Computed values

wurtzite GaN co-doped with Mg (25% of cation sites) and Ti (25% of cation sites), fully relaxed Ga24Mg12Ti12N48 supercell, one special quasi-random structure by r²SCAN (remark: not checked against measurements) => lattice constant a 3.263 Å, c lattice parameter 5.177 Å
TiO2:Ge (rutile, 7 Ge_Ti in 8 f.u.), one quasi-random cell, stress-free, space group Immm, the ideal rutile cell's axes a ≤ b by PBEsol (remark: not checked against measurements) => a 4.449 Å, unit-cell dimension b 4.449 Å, unit cell parameter c 2.894 Å, volume per formula unit 28.65 Å^3, maximum lattice angle deviation from 90° 0.2 °
wurtzite AlN doped with Hf (6.25% of cation sites), charge-compensated by cation vacancies (2.08% of cation sites), (0001) epitaxial film, +3% biaxial strain, alloy modeled by one Al44Hf3N48 SQS by r²SCAN+rVV10 (remark: not checked against measurements) => lattice constant a 3.233 Å, c lattice parameter 4.881 Å
polar orthorhombic (Pca21) Hf0.5Zr0.5O2 with Gd on 3.12% of the cation sites and F on 1.56% of the anion sites, stress-free, one quasi-random Zr16Hf15GdO63F cell by LDA (remark: not checked against measurements) => lattice constant a 5.207 Å, cell length b 5.010 Å, c lattice parameter 5.030 Å